crystal  space group  case  functional  result
CeMgRh2  Fm-3m, No. 225  -  a learned potential, at 300 K with vibrations, on a structure that the potential relaxed and DFT didn't  volume at 300 K from a machine-learned potential including vibrational effects 18.07 Å³/atom
BiGaO3  R3c, No. 161  -  DFT-HSE06  calculated direct band gap 4.46 eV
CaMg2Cu2  I4/mmm  -  DFT-r2SCAN  volume per atom 20 Å³/atom
Li2Zr2NbN4  R-3m, No. 166  -  DFT-r2SCAN  magnetic moment per atom 0.0 μB per atom
RbZnAlP2  P3m1, No. 156  temperature: 300  DFT-r2SCAN  phonon thermal conductivity κ_ph in the direction where it is highest, from the Boltzmann equation with r2SCAN at 300 K 7.06 W/m-K; lattice thermal conductivity along the least conductive direction at 300 K (r2SCAN) 2.12 W/m-K; ratio of the largest to the smallest principal lattice thermal conductivity at 300 K calculated with r2SCAN 3.3; mean κ_lat at 300 K with no phonon–isotope scattering (r2SCAN phonon BTE) 5.49 W/m-K; average frequency-normalised phonon broadening at 300 K at the r2SCAN level 1.7 %; four-phonon contribution to the total scattering rate of heat-carrying phonons at 300 K (BTE, r2SCAN) 11 %
Li5CrF7  P1  -  r²SCAN+U  crystal density 2.91 g/cm³; formation energy with respect to competing phases 63 meV/atom
CuIn3I4  I-43m, No. 217  -  r²SCAN, of the electrons alone  birefringence Δn 0.000; index of refraction 2.772
LiRhSe2  P-3m1, No. 164  -  DFT-HSE06  calculated direct band gap 1.55 eV